First-principles data

crystal, space group, theory, computed energy gap [eV]
Hf3Al4C6, R-3m, HSE06, 0.00